Calculations on MnB₂VO₆ (R-3) with DFT-PBEsol yield an enthalpy of formation of -2.24 eV atom⁻¹.
With PET-MAD-S 1.6 (machine-learned potential), we obtain for intermetallic TaTiW₂ (Pmmm) (remark: without LO-TO splitting) a highest Γ-point phonon frequency of 259 cm-1.